Calculated properties

* free-standing Hf0.5Zr0.5O2 slab (parent phase: polar orthorhombic Pca21, orientation: (111), cation layers: 5), polarization along the c axis, alternating Hf/Zr layers, coverage of 1 HF per 45 Å² on each surface: LDA on r2SCAN+rVV10 geometries (remark: not checked against measurements; sensitive to the arrangement of H) vacuum level (VL) offset of the +P face with respect to the −P face -1.37 eV
* free-standing ZrO2 slab (parent phase: polar orthorhombic Pca21, orientation: (001), cation layers: 6), 1 NH3 added per 27 Å² cell on each of the two surfaces, polar c axis, (+) and (−) faces those of the as-cut slab: HSE06 on r2SCAN+rVV10 geometries (remark: not checked against measurements; the film left that phase as it relaxed, and what it became depends on the search; sensitive to the arrangement of H) vacuum level (VL) offset of the +P face with respect to the −P face 0.00 eV
* free-standing HfO2 slab (parent phase: polar orthorhombic Pca21, orientation: (011), cation layers: 8), biaxially strained by +1.5%, positive and negative faces capped with OH⁻ and H⁺ respectively, 1 of each per 38 Å² cell, polar axis [001]: r2SCAN on r2SCAN+rVV10 geometries (remark: not checked against measurements; sensitive to the arrangement of H) vacuum level (VL) offset of the +P face with respect to the −P face 1.58 eV